Computed values

When OH⁻-induced splitting of SiH2(OH)-Ge(SiH3)3 (SiGe model cluster) at its Si–Ge bond under aqueous conditions (direct mechanism with no adduct intermediate, 3 additional explicit waters, etchant concentration 1 mol/L) is calculated with ωB97M-V/C-PCM//B3LYP-D4 (remark: this method missed its lab check; the change with temperature is unreliable; ωB97M-V's barriers for Ge and SiGe are far above those from measured etch rates), the log10 k (Eyring, per bond, k in s⁻¹, 80 °C, 1 M etchant) is 4.4.
We ran DLPNO-CCSD(T)/CBS//B3LYP-D4 plus ωB97M-V/SMD solvation on OH⁻-induced splitting of Al(OH)2(H2O)-OAl(OH)2(H2O) (Al2O3 model cluster) at its Al–O bond under aqueous conditions (hydrolytic pathway, 1 M etchant, 3 added explicit waters) (remark: this method missed its lab check; the change with temperature is unreliable; the metal has fewer neighbors than in many solids, so may react far more easily than its film; the metal may hold too few waters; ωB97M-V's barriers on metals are below measured ones; forms with a further bridge, which can be much lower, were left out) and found that its log10 k (Eyring, per bond, k in s⁻¹, 80 °C, 1 M etchant) is 8.0.
When neutral aqueous hydrolysis of Sn(OH)2F–OSn(OH)3 (a cluster mimicking SnO2) at the Sn–O bond (neat H₂O, hydrolytic route, 3 added explicit H₂O) is calculated with r²SCAN-D4/SMD//B3LYP-D4 (remark: this method missed its lab check; the change with temperature is unreliable; the metal has fewer neighbors than in many solids, so may react far more easily than its film; the metal may hold too few waters; ωB97M-V's barriers on metals are below measured ones; forms with a further bridge, which can be much lower, were left out), the lg(k/s⁻¹) per bond from Eyring theory in pure H2O at 80 °C is 6.1 and the lg(k/s⁻¹) per bond from Eyring theory in pure H2O at 160 °C is 7.3.
We ran r²SCAN-D4/SMD//B3LYP-D4 on the aqueous oxidation of the Si-H bond of Si(OH)2F-H by H2O2 (3 further explicit waters, etchant at 1 mol/L, multistep oxidation) (remark: this method missed its lab check; the change with temperature is unreliable) and found that its log10 k (Eyring, per bond, k in s⁻¹, 80 °C, 1 M etchant) is 2.4.
We ran r²SCAN-D4/SMD//B3LYP-D4 on Si–H bond oxidation in SiH3-H by aqueous H2O2 (3 extra explicit waters, c(etchant) = 1 mol/L, oxidation in one step) (remark: this method missed its lab check; the change with temperature is unreliable) and found that its log10 k (Eyring, per bond, k in s⁻¹, 80 °C, 1 M etchant) is -3.0.
When the aqueous cleavage of the Si-C bond of SiF3-CH3 (a cluster model of a low-k organosilicate) by HF2⁻ (1 further explicit water, etchant at 1 mol/L, associative path) is calculated with DLPNO-CCSD(T)/CBS//B3LYP-D4 plus ωB97M-V/SMD solvation (remark: this method missed its lab check; the change with temperature is unreliable; B3LYP-D4 and ωB97M-V disagree, so the saddle may be misplaced; with so few waters the separated reactants lie too high, so the etchant seems too reactive), the log10 k (Eyring, per bond, k in s⁻¹, 80 °C, 1 M etchant) is -8.4.
We ran r²SCAN-D4/SMD//B3LYP-D4 on silicon–hydrogen bond cleavage by the OH⁻ ion in water for silicon modeled as a SiH(SiH3)2-H cluster (1 further explicit water, etchant at 1 mol/L, associative path) (remark: this method missed its lab check; the change with temperature is unreliable; with so few waters the separated reactants lie too high, so the etchant seems too reactive) and found that its log10 k (Eyring, per bond, k in s⁻¹, 80 °C, 1 M etchant) is 6.0.
When Si–C bond cleavage by aqueous NH2O⁻ in the low-k organosilicate cluster model Si(OH)3-CH3 (1 M etchant, 3 more waters treated explicitly, associative channel) is calculated with ωB97M-V/C-PCM//B3LYP-D4 (remark: this method missed its lab check; the change with temperature is unreliable; B3LYP-D4 and ωB97M-V disagree, so the saddle may be misplaced), the log10 k (Eyring, per bond, k in s⁻¹, 80 °C, 1 M etchant) is -7.6.